First-principles data

Crystal, Space group, System, Theory, Remark, Result
NaBa3O2, Cmcm, -, r2SCAN+rVV10, -, net magnetization 0.0 μB/atom
Ca3MoO6, R-3, -, DFT (r2SCAN), -, effective mass of the electron polaron 7.1 m₀
Zr2FeCo, P4/mmm, -, r2SCAN + SOC, -, magnetocrystalline anisotropy energy per unit volume -0.048 MJ/m³; MAE -0.0097 meV per magnetic atom
Ca2Rh3Ir, P63/mmc, -, DFT (r2SCAN), -, asymmetry parameter of the electric field gradient at Rh 0.29
Lu3Ga5O12 (lutetium gallium garnet), Ia-3d, at 300 K, DFT (r2SCAN), -, ω at 50% κph accumulation (100 nm grains) 53 cm^-1; ω at 90% κph accumulation (100 nm grains) 194 cm^-1
BeCdSn2As4, I-4, point defect V_As, DD-RSH-CAM, -, charge-state transition level (+/0) referenced to the VBM 0.07 eV; charge-state transition level (+/0) under the CBM 0.79 eV; charge-state transition level (0/-) referenced to the VBM 0.35 eV; charge-state transition level (0/-) under the CBM 0.52 eV
YBiOS2, P4/nmm, -, r2SCAN+rVV10 shifted to the HSE06 gap, -, direct absorption coefficient at 589 nm 29 per μm
Ba8IrAu2, C2/m, -, r2SCAN+rVV10, -, worst-axis ρ0λ 50.5 ×10⁻¹⁶ Ω m²; spin polarisation of the current -7 %
CrB2 in contact with diamond (111), -, -, DFT (r2SCAN), -, specific interface energy γi 4.01 J m⁻²
Fr2AlF6, Fm-3m, -, DFT (r2SCAN), -, Bader partial charge averaged over Fr sites 0.96 e; Bader partial charge averaged over Al sites 2.63 e; Bader partial charge averaged over F sites -0.76 e
CuHg2F8, C2/m, -, DFT (r2SCAN), -, size of the Hg NMR quadrupolar coupling CQ 74.0 MHz; max. NQR freq. (Hg) 40.7 MHz
Ba2RhTeO6, R-3m, holes, r2SCAN + SOC, "The undoped crystal's own electrons and holes change the coefficient by 10 μV/K or more up to 10¹⁸ per cm³ at 900 K, and the second set's often at heavier doping and lower temperature too. Those values hang on the gap, and on giving electrons and holes the same relaxation time. r2SCAN usually makes a gap too narrow. HSE06 gives these bands a gap of 1.47 eV", Seebeck coefficient S at T = 900 K and doping concentration 1e+21 cm⁻³ 19 uV/K